First-principles data

compound, space group, system, functional, remark, result
AbA-BcB-AbA-BcB-stacked 4-layer WS2, -, "sites lettered from the bottom, anions in capitals", HSE06 on r2SCAN+rVV10 geometries, not checked against measurements, mean on-site electrostatic potential of layer 2 with respect to that of layer 1 (layers labeled from the bottom) -41.5 mV; mean on-site electrostatic potential of layer 3 with respect to that of layer 2 (layers labeled from the bottom) 48.5 mV; mean on-site electrostatic potential of layer 4 with respect to that of layer 3 (layers labeled from the bottom) -54.0 mV
the gas-phase ion-pair formation e⁻ + nPrSH → CH3CH2CHSH⁺ + H⁻ + e⁻, -, parent molecule: 1-propanethiol, ωB97M-V//ωB97X-D3(BJ), not checked against measurements, thermochemical threshold Eth(0 K) 9.89 eV
amorphous SiO2 surface bearing 4.1 OH groups per nm², -, "reaction O-[C4H12NSi]* + MoO2Br2 → O-MoOBr2(O[C4H12NSi])* at a full inhibitor layer of bis(dimethylamino)dimethylsilane (bound by SiMe2(NMe2)2 + H* → SiC4H12N* + C2H7N; 2.1 per nm²), less one molecule per cell,, 1.45 nm² cell, gas at 10 Pa", transition-state theory on rev-vdW-DF2//r2SCAN+rVV10, "not checked against measurements; an unconfirmed saddle; one patch of a glass that a learned potential made; the product can fall back, so it assumes a further step that takes 1 s; the reference layer relaxed to a lower form; the slab has a lower form; with estimated vibrations", "log10 of the net turnover frequency in s⁻¹ at 250 °C, neglecting competing reactions -11.5; log10 of the net turnover frequency in s⁻¹ at 400 °C, neglecting competing reactions -11.0; log10 of the net turnover frequency in s⁻¹ at 550 °C, neglecting competing reactions -11.5"
amorphous Si3N4 with 4.3 NH2 and 4.3 NH per nm², -, "reaction [C2H3O2]* + HfCp2Me2 → Me* + [C2H3O2]Hf(C5H5)2Me (HfCp2Me2 = bis(cyclopentadienyl)dimethylhafnium) at a full inhibitor layer of acetic acid (bound by AcOH + NH2* → C2H3O2* + NH3; 4.3 per nm²), less one molecule per cell,, 1.16 nm² cell, gas at 10 Pa", transition-state theory on HSE06-D3(BJ)//r2SCAN+rVV10, not checked against measurements; its edge-sharing tetrahedra may be unusually reactive; one patch of a glass that a learned potential made; the slab has a lower form; with estimated vibrations, "log10 of the net turnover frequency in s⁻¹ at 150 °C, neglecting competing reactions -18.8; log10 of the net turnover frequency in s⁻¹ at 250 °C, neglecting competing reactions -15.9; log10 of the net turnover frequency in s⁻¹ at 350 °C, neglecting competing reactions -13.8"
"bare cubic TaN(100), distorted", -, "reacted H2S (split into SH (on Ta) and H (on Ta)), coverage 0.65 per nm²", r2SCAN on r2SCAN+rVV10 geometries, "the thin slab distorts; the surface is metastable, as it has a lower form; other products may be lower", surface work function in the presence of the adsorbate 3.66 eV
surface dissociation step SiH3CH2CHCH2* + * → SiH2CH2CHCH2* + H* on Ni/Si-terminated NiSi(111), -, -, r2SCAN+rVV10//rev-vdW-DF2, the same calculation in rev-vdW-DF2 missed its lab check, activation barrier relative to the adsorbed reactant 0.11 eV; transition-state energy referenced to the vapour-phase reactant -1.85 eV
"fully strained Si0.5Ge0.5(001)-(2×1) on the Si lattice, Cl-covered, in-plane strain −2.0%", -, "reaction SiH4(g) + Cl* → H* + SiH3Cl(g) (exchange with a surface group; the two bonds swap partners) at a surface Si atom, 2.36 nm² cell", RPBE//r2SCAN+rVV10, not checked against measurements; one random arrangement of the alloy, "adsorption energy of the reactant before it reacts (negative values mean binding) 0.08 eV; net reaction energy including product desorption, from separated reactants to separated products -0.19 eV; product-complex energy relative to the separated reactants (products adsorbed, not yet desorbed) 0.67 eV; desorption energy of the gaseous product -0.86 eV"
Ag at the Σ7 [0001] symmetric tilt grain boundary with (21-30) boundary plane in hcp Ru, -, "substituting for Ru, 1.64 solute atoms per nm²", PBEsol + Landauer transport, the same calculation in r2SCAN missed its lab check on pure metals' clean boundaries; may not be converged, solute-induced increase in specific grain boundary resistance 0.156 fΩ m²; RA 0.735 fΩ m²; 1 − T̄ (T̄ = mean electron transmission probability) 51.8 %; conductance per area from the Landauer formula 0.7040 ×10¹⁵ S/m²
gaseous SnH(NMe2)2, -, name: bis(dimethylamido)hydridotin, binary-encounter-Bethe (BEB) theory on Hartree-Fock orbitals with an ωB97M-V threshold, not checked against measurements; its ionization threshold is unsure, total electron impact ionisation cross-section at 8 eV 0.179 Å²; total electron impact ionisation cross-section at 10 eV 0.722 Å²; total electron impact ionisation cross-section at 12 eV 1.57 Å²; total electron impact ionisation cross-section at 15 eV 3.38 Å²; total electron impact ionisation cross-section at 20 eV 7.61 Å²; total electron impact ionisation cross-section at 30 eV 13.9 Å²
rs-GaN doped with 2.08 cation% Mg and 2.08 anion% O, -, "stress-free, one quasi-random Ga47MgN47O cell", r²SCAN, the same calculation in HSE06 missed its lab check, calculated electronic band gap (counting any defect levels) 1.2 eV
gas-phase dissociative ionization e⁻ + AlCl(NEt2) → AlCl + NEt2⁺ (rearranged) + 2 e⁻, -, -, CCSD(T)//ωB97X-D3(BJ), not checked against measurements, thermochemical threshold Eth(0 K) 7.00 eV
gas-phase reaction In(thd)3 → In(thd)2 + thd, -, "thd: 2,2,6,6-tetramethyl-3,5-heptanedionato", a collision-limit estimate on r2SCAN-D4//PBE0-D3(BJ), not checked against measurements, "maximum possible log10 k∞ at 200 °C, k∞ in s⁻¹ -18.5; maximum possible log10 k∞ at 300 °C, k∞ in s⁻¹ -11.2; maximum possible log10 k∞ at 400 °C, k∞ in s⁻¹ -6.1"
wurtzite AlN, P63mc, "substitutional As on the N site (AsN), charge +1, spin 1/2, about C3v symmetry, nucleus: Al with 4 N at 1.86 to 1.93 Å, 4.77 Å from the atom with the most spin, mean of 3 alike", DD-PBE0 on HSE06 geometries, -, spin density integrated over the atom's Voronoi cell 0.006 electrons
pristine TiN(100), -, "reaction Ru(EtCp)(dmpd) → Ru(EtCp)* + dmpd* (Ru(EtCp)(dmpd) = (2,4-dimethylpentadienyl)(ethylcyclopentadienyl)ruthenium) at a full inhibitor layer of butylphosphonic acid (bound by BuPO3H2 → PC4H10O3* + ½ H2; 5.6 per nm²), 1.78 nm² cell", r2SCAN+rVV10, "not checked against measurements; a structure isn't fully relaxed; a surface atom is drawn up, over an unknown barrier; from a constrained structure, not a true saddle; its electronic state is in doubt", "ETS relative to the separated reactants 10.53 eV; activation energy from the adsorbed state 11.00 eV; transition-state energy difference between the inhibited and uninhibited surfaces (inhibited − uninhibited, each at its best site) 10.45 eV"
clean (110) surface of tungsten, -, "surface W atom (bonded to 10 W, and to 2 C of the adsorbate; level with the adsorbate-free surface's top heavy atom; one of 2 alike) beside intact adsorbed pyrrole, coverage 0.88 per nm²", RPBE ΔSCF on r2SCAN+rVV10 geometries, "its lab check passed, but had no case like this", W 4f7/2 core-level binding energy relative to EF (calibrated against one experimental peak) 31.02 eV; W 4f7/2 core-level shift with respect to the substrate line -0.38 eV
Cu, Fm-3m, "silver as a solute on the (100) face, unreconstructed, with the step along [011], on the vicinal (9 -1 1) surface with terraces 11.4 Å wide, one Ag per 7.6 Å of step, with Ag as an adatom on the terrace", GGA-PBEsol, -, height h above the ideal (unrelaxed) terrace 1.80 Å; shortest silver-copper distance 2.56 Å
lone Zn atom on a substrate-free pristine 1H-MoTe2 single layer, -, -, RPBE on r2SCAN+rVV10 geometries, not checked against measurements, penetration barrier through the sheet from the landing site 2.43 eV
free pair of neutral rhodium and bismuth atoms, -, "lowest electronic state found, positive if the Bi end is positive", scalar-relativistic r2SCAN, -, permanent dipole moment (PDM) at R = 0.4 Å -0.37 D; permanent dipole moment (PDM) at R = 0.45 Å -4.94 D; permanent dipole moment (PDM) at R = 0.5 Å -0.58 D; permanent dipole moment (PDM) at R = 0.6 Å 2.98 D; permanent dipole moment (PDM) at R = 0.7 Å 3.07 D; permanent dipole moment (PDM) at R = 0.8 Å 2.53 D
gas-phase ligand exchange Ti(N(CH3)2)3Cp + BH3 → TiH(N(CH3)2)2Cp + BH2N(CH3)2, -, -, ωB97M-V//ωB97X-D3(BJ), -, Eckart κ(T) for the highest transition state at T = 100 °C 1; Eckart κ(T) for the highest transition state at T = 200 °C 1; Eckart κ(T) for the highest transition state at T = 300 °C 1; Eckart κ(T) for the highest transition state at T = 400 °C 1
"freestanding HfO2 membrane with (101) faces and 5 cation layers, derived from the tetragonal P42/nmc polymorph", -, "indexed on a 3.6 × 3.6 × 5.2 Å cell, with 1 × (O replaced by 2 Cl) on each face per 45 Å² cell", one-shot HSE06 on r2SCAN+rVV10 orbitals and geometries, not checked against measurements, "surface energy (mean of both faces, relative to the crystal and free HCl and H2O at 0 K) 0.5 J m-2; energy with respect to the bulk monoclinic (P21/c) phase and isolated HCl and H2O molecules at 0 K 286.7 meV per cation; relative energy of the parent bulk polymorph, referenced to bulk monoclinic P21/c 155.5 meV per cation; total-energy change per oxygen atom of the bare film replaced by 2 Cl, with uptake of HCl and release of H2O (exothermic if negative) -2.043 eV; change in ionization potential relative to the bare film (from the bulk VBM, averaged over both surfaces) 1.02 eV"
reaction H2* → 2 H* on Al/Ni-terminated NiAl(110) precovered with 8.5 O per nm², -, 0.94 nm² cell, optB88-vdW//rev-vdW-DF2, not checked against measurements, reaction energy for separately adsorbed reactants and products 0.21 eV
"C-substituted Pca2₁ ZrO2, 6.25% of cation sites", -, "stress-free, one quasi-random Zr30C2O64 cell", r2SCAN+rVV10, -, average Bader charge per C atom 2.36 e; average Bader charge per Zr atom 2.69 e; average Bader charge per O atom -1.33 e
alpha-GaN, -, "substitutional Co on the Ga site (CoGa), in its lowest form at each charge", HSE, not checked against measurements, "formation energy change ΔE_form at the VBM for defect charge +1 and a -1.5% hydrostatic change in cell volume -4 meV; formation energy change ΔE_form at the VBM for defect charge +1 and a +1.5% hydrostatic change in cell volume 3 meV; formation energy at -2% (001) biaxial strain relative to the unstrained crystal, charge state +1, Fermi level at the valence band maximum 46 meV; formation energy at +2% (001) biaxial strain relative to the unstrained crystal, charge state +1, Fermi level at the valence band maximum 70 meV; formation enthalpy change of the defect in charge state +1 with uniaxial loading along [100] to -1% strain, preferred orientation, Fermi energy at the valence-band edge 46 meV; formation enthalpy change of the defect in charge state +1 with uniaxial loading along [100] to +1% strain, preferred orientation, Fermi energy at the valence-band edge 25 meV"
"freestanding Hf0.5Zr0.5O2 membrane with (110) faces and 6 cation layers, derived from the tetragonal P42/nmc polymorph", -, "indexed on a 3.6 × 3.6 × 5.2 Å cell, Hf and Zr in alternate planes, at +1.5% biaxial strain, bare, held to its symmetry", r2SCAN+rVV10, not checked against measurements; keeps its phase only while its symmetry is held, mean nearest-neighbor cation–anion distance in cation layer 1 from the surface (two-face average) 2.090 Å; mean nearest-neighbor cation–anion distance in cation layer 2 from the surface (two-face average) 2.150 Å; mean nearest-neighbor cation–anion distance in cation layer 3 from the surface (two-face average) 2.147 Å
gas-phase electron-impact dissociative ionization IrO(OH) + e⁻ → OH⁺ + IrO + 2e⁻, -, -, PBE0-D3(BJ)//ωB97X-D3(BJ), not checked against measurements; a ground state's spin is unsure, thermochemical threshold Eth(0 K) 17.27 eV
SiCl3OCH(CH2N(CH3)2)(CH3) adsorbed on the Ni termination of δ-Ni2Si(100) (unit cell with b < a < c), -, -, rev-vdW-DF2, -, "shortest interfacial N–Ni bond, adsorbate N to surface Ni 2.08 Å; shortest interfacial Cl–Ni bond, adsorbate Cl to surface Ni 2.56 Å; maximum C-C bond length within the adsorbate 1.53 Å; longest C-N bond length in the adsorbate 1.50 Å; C–O bond length in the adsorbate 1.46 Å; O–Si bond length in the adsorbate 1.61 Å"
regular O atom near the a-SiO2/a-InGaZnO4 interface (model 2), -, "4.4 Å into the amorphous InGaZnO4 from interface 2, total charge +1, reaction: O-H → H on another O, sought towards the channel's middle", HSE06 + transition-state theory with a kT/h prefactor, one path at one site in one model; not checked against measurements, log10 of the zero-point-energy-corrected forward reaction frequency in Hz (s⁻¹) at 125 °C 2.8; log10 of the zero-point-energy-corrected forward reaction frequency in Hz (s⁻¹) at 400 °C 7.2
gas-phase dissociative ionization e⁻ + WOCl4(SMe2) → WCl4(SMe2)⁺ + O + 2 e⁻, -, -, ωB97M-V//ωB97X-D3(BJ), not checked against measurements, thermochemical threshold Eth(0 K) 13.09 eV
bare InP(110), -, "neutral Zn atom on In's site, 1.47 nm² cell", HSE06-D3(BJ)//r2SCAN+rVV10, r2SCAN+rVV10 missed its lab check; its electronic state is in doubt; may include the trapping of the dopant's carrier, "segregation energy from the sixth atomic layer to the top atomic layer, negative if favourable -0.47 eV; segregation energy, 6th atomic layer → 2nd atomic layer (negative = favourable) -0.25 eV; 6th-to-3rd-layer segregation energy, negative when segregation is favoured -0.05 eV; fourth-layer segregation energy, referenced to the sixth layer, negative if favourable -0.03 eV"
surface reaction SiI3CH2CHCH2(a) → CH2CHCH2(a) + SiI3(a) on Si-terminated MnP-structured RhSi(011) (axes b < a < c), -, -, optB88-vdW//rev-vdW-DF2, the same calculation in rev-vdW-DF2 missed its lab check; a reactant or product has no intact minimum, activation barrier relative to the adsorbed reactant 0.91 eV; transition-state energy referenced to the vapour-phase reactant -0.68 eV
amorphous indium-zinc oxide (1:2 In:Zn), -, "O atom (bonded to 3 In and 1 Zn; 1.74 Å from the defect) at interstitial H (charge -1; as a hydroxyl; nearest metals Zn at 2.4 Å, Zn at 2.5 Å, In at 2.6 Å, In at 2.6 Å and In at 2.8 Å)", HSE06 on r2SCAN geometries, "such values missed their lab check; a learned potential made the glass; it may ionize in a larger cell; metals trap two of the electrons, and in HSE06 such forms are almost never as stable as charge +1; includes a lasting rearrangement of the glass", ¹⁷O C_Q 2.99 MHz
"P42/nmc-phase HfO2 with 6.25% Al and 6.25% Y cation substitution, compensated by vacancies on 3.12% of the O sites", -, "stress-free, one quasi-random Hf28Al2Y2O62 cell", GGA-PBEsol, "the same calculation in r2SCAN+rVV10 missed its lab check; the polar phase is strongly distorted; the tetragonal cell is distorted, and is tetragonal only on average", relative energy (polar Pca2_1 phase = 0) -39.6 meV per formula unit